Computed values

When an a-Ga<sub>0.7</sub>Nb<sub>0.3</sub>O<sub>1.8</sub>/Si stack is calculated with dielectric-dependent PBE0 (remark: a learned potential made the glass; this method failed its lab check), the calculated E<sub>g</sub> of the dielectric is 5.902 eV.

We ran r2SCAN with HSE06 band edges on a Bi/H-terminated diamond(110) Schottky contact (remark: this method failed its lab check) and found that its n-SBH is 4.83 eV and its p-SBH is 0.47 eV.

We ran DFT (r2SCAN) on B in place of Si at the interface of SiO2 on Si(111), graded model (1.95×10¹⁴ per cm²) (remark: a nearly equal site gives another shift; energies inside the insulator are largely the cost of charging the slab; an idealized interface; this method failed its lab check) and found that its energy on the substitutional site in the interior of Si relative to the main interface site is 0.12 eV, its energy for Si-site substitution in the sixth atomic plane of Si with respect to the main interfacial site is 0.09 eV, its energy for Si-site substitution in the third atomic layer of Si with respect to the main interfacial site is 0.00 eV, its energy change on moving the impurity from the main interface site to a substitutional site in the first silicon atomic layer is 0.53 eV, its substitutional impurity energy in the second atomic plane of silicon, referenced to the principal interface site is 0.10 eV and its energy difference ΔE (Si site in the bulk-like region of SiO<sub>2</sub> minus main interfacial site) is 2.64 eV.

When cubic Dy<sub>2</sub>O<sub>3</sub>(110) on cubic ZrO<sub>2</sub>(110) is calculated with r2SCAN+rVV10, the W<sub>sep</sub> is 3.28 J/m^2, the minimum interfacial distance is 2.09 Å and the interface dipole potential step ΔV is -0.95 eV.

We ran r2SCAN+rVV10 on hexagonal C(0001) on rhombohedral NiBr<sub>2</sub>(0001) and found that its minimum interfacial distance is 3.46 Å and its interface dipole potential step ΔV is -0.75 eV.

When In0.0625Al0.6875Ga0.25Sb/In0.1875Al0.8125Sb on InP0.5625Sb0.4375(001) is calculated with HSE06+SOC, the conduction band discontinuity ΔE<sub>c</sub> (positive if higher in In<sub>0.1875</sub>Al<sub>0.8125</sub>Sb) is 0.008 eV, the valence band discontinuity ΔE<sub>v</sub> (positive if higher in In<sub>0.0625</sub>Al<sub>0.6875</sub>Ga<sub>0.25</sub>Sb) is 0.036 eV, the calculated band gap E<sub>g</sub> of In<sub>0.0625</sub>Al<sub>0.6875</sub>Ga<sub>0.25</sub>Sb is 1.355 eV and the calculated band gap E<sub>g</sub> of In<sub>0.1875</sub>Al<sub>0.8125</sub>Sb is 1.398 eV.

When a Ru<sub>2</sub>Si/Si(100) Schottky contact, with interfacial Bi is calculated with DFT (r2SCAN), the interface energy is 0.21 J/m^2.

When an a-Nd<sub>0.9</sub>In<sub>0.1</sub>O<sub>1.5</sub>/Ge stack is calculated with r2SCAN with hybrid band edges (remark: a learned potential made the glass; this method failed its lab check; 4f levels left out), the conduction band offset (Nd<sub>0.9</sub>In<sub>0.1</sub>O<sub>1.5</sub> relative to Ge) is 2.263 eV and the valence band offset (barrier for holes) is 1.672 eV.

We ran r2SCAN+rVV10 with HSE06 band edges on Fd-3m LuRh2(110) on Pm-3m LaAlO3(110) (remark: this method failed a lab check: a barrier's change between two metals on one substrate) and found that its n-SBH is 0.71 eV and its p-SBH is 4.16 eV.

When amorphous B0.7Al0.3O1.5 on Si is calculated with DFT (r2SCAN) (remark: a learned potential made the glass; this method failed its lab check), the dielectric layer mass density is 1.957 g/cm3 and the electronic contribution to the insulator's dielectric constant is 2.138.

When a-HfSiO<sub>4</sub> with a crystalline Hf<sub>3</sub>AlN<sub>4</sub> overlayer, with 2 O/nm² at the interface is calculated with DFT (r2SCAN) (remark: a learned potential made the glass; this method failed its lab check), the effective work function is 3.785 eV.

When pyrite-type PdSb<sub>2</sub>(110) on cubic LaAlO<sub>3</sub>(110) is calculated with r2SCAN+rVV10, the minimum interfacial distance is 2.12 Å and the interface dipole potential step ΔV is 0.78 eV.

We ran DFT (r2SCAN) on an YCu<sub>5</sub>/Ge(100) Schottky contact and found that its interface energy is 0.17 J/m^2.

When a PdSn<sub>3</sub>/ZnO(10-10) Schottky contact is calculated with r2SCAN with HSE06 band edges (remark: this method failed its lab check), the n-SBH is -0.02 eV and the p-SBH is 2.52 eV.

When orthorhombic ZrGe<sub>2</sub>(001) on an orthorhombic FeP<sub>2</sub>(001) substrate is calculated with r2SCAN+rVV10 with HSE06 band edges (remark: this method failed a lab check: a barrier's change between two metals on one substrate), the n-SBH is 0.81 eV and the p-SBH is 0.81 eV.

We ran r2SCAN+rVV10 on mullite-type Bi<sub>2</sub>Al<sub>4</sub>O<sub>9</sub>(100) on tetragonal BAsO<sub>4</sub>(100) and found that its W<sub>sep</sub> is 0.11 J/m^2, its minimum interfacial distance is 3.02 Å and its interface dipole potential step ΔV is 0.06 eV.

When cubic VN(100) on A15 Nb<sub>3</sub>Au(110) is calculated with r2SCAN+rVV10, the W<sub>sep</sub> is 3.90 J/m^2, the minimum interfacial distance is 2.00 Å and the Φ(VN) − Φ(Nb<sub>3</sub>Au) is -0.42 eV.

When cubic TiC(100) on a rock-salt SrPo(100) substrate is calculated with r2SCAN+rVV10 with HSE06 band edges (remark: this method failed a lab check: a barrier's change between two metals on one substrate), the n-SBH is 1.60 eV and the p-SBH is -0.11 eV.

We ran DFT (r2SCAN) on C substituting for Ge or Si at the NiSi<sub>0.5</sub>Ge<sub>0.5</sub>(10-1)/Si<sub>0.5</sub>Ge<sub>0.5</sub>(111) interface (0.94×10¹⁴ atoms/cm²) (remark: another sort of site lies lower; a nearly equal site gives another shift; an idealized interface; this method failed its lab check) and found that its dopant energy at the interface relative to that in bulk Si<sub>0.5</sub>Ge<sub>0.5</sub> is -0.46 eV, its dopant energy at the interface relative to that in bulk NiSi<sub>0.5</sub>Ge<sub>0.5</sub> is -1.56 eV and its change in electron barrier height upon doping is 0.00 eV.

When a-HfO<sub>2</sub> with a NbRh overlayer is calculated with r2SCAN with HSE06 band edges (remark: a learned potential made the glass; doubtful), the p-SBH is 3.966 eV.

When tetragonal TaO<sub>2</sub>(110) on a tetragonal ZnSiAs<sub>2</sub>(100) substrate is calculated with r2SCAN+rVV10 with HSE06 band edges (remark: this method failed a lab check: a barrier's change between two metals on one substrate), the n-SBH is 0.65 eV and the p-SBH is 1.04 eV.

When C40 NbGe<sub>2</sub>(10-10) on an orthorhombic Ba<sub>2</sub>ZnSb<sub>2</sub>(010) substrate is calculated with r2SCAN+rVV10 with HSE06 band edges (remark: this method failed a lab check: a barrier's change between two metals on one substrate), the n-SBH is 0.17 eV and the p-SBH is 0.45 eV.

When CaSi on Si(001), with segregated N is calculated with DFT (r2SCAN), the interface energy is 0.28 J/m^2.

When amorphous Sc0.8Al0.2O1.5 on GaN is calculated with r2SCAN with hybrid band edges (remark: a learned potential made the glass), the valence band offset (barrier for holes) is 0.94 eV.

When a Ca<sub>5</sub>Ag<sub>3</sub>/Ge(111) Schottky contact is calculated with r2SCAN with HSE06 band edges (remark: this method failed its lab check), the n-SBH is 0.38 eV and the p-SBH is 0.27 eV.

When the junction between KTaO<sub>3</sub> and SrZrO<sub>3</sub> on a (001) PrScO<sub>3</sub> substrate is calculated with a dielectric-dependent hybrid+SOC (remark: this method failed a lab check: barrier for electrons), the conduction band discontinuity ΔE<sub>c</sub> (positive if higher in SrZrO<sub>3</sub>) is 1.795 eV.

When trigonal Ag<sub>2</sub>F(10-10) on a monoclinic Ta<sub>2</sub>O<sub>5</sub>(100) substrate is calculated with r2SCAN+rVV10 with HSE06 band edges (remark: this method failed a lab check: a barrier's change between two metals on one substrate), the n-SBH is 1.38 eV and the p-SBH is 3.31 eV.

When the half-Heusler ZrCoBi(110)/cubic Rb<sub>2</sub>S(110) heterojunction is calculated with r2SCAN+rVV10 with HSE06 band edges, the valence band discontinuity ΔE<sub>v</sub> (positive if higher in ZrCoBi) is 2.23 eV and the conduction band discontinuity ΔE<sub>c</sub> (positive if higher in ZrCoBi) is 0.56 eV.

When Ni(001) on KBr(110) is calculated with r2SCAN+rVV10, the interfacial distance is 2.29 Å.

We ran r2SCAN+rVV10 with HSE06 band edges on monoclinic Nb<sub>2</sub>Se<sub>3</sub>(10-1) on a cubic Ca<sub>3</sub>SnO(110) substrate (remark: this method failed a lab check: a barrier's change between two metals on one substrate) and found that its n-SBH is 0.74 eV and its p-SBH is -0.49 eV.

When rhombohedral Sb(0001) on cubic LuMg(100) is calculated with r2SCAN+rVV10, the W<sub>sep</sub> is 2.37 J/m^2, the minimum interfacial distance is 2.86 Å and the Φ(Sb) − Φ(LuMg) is 0.89 eV.

We ran DFT (r2SCAN) on an a-Ge<sub>0.9</sub>Mg<sub>0.1</sub>O<sub>1.9</sub>/Ga<sub>2</sub>AsP stack (remark: a learned potential made the glass; this method failed its lab check) and found that its dielectric layer mass density is 3.625 g/cm3 and its electronic contribution to the insulator's dielectric constant is 2.643.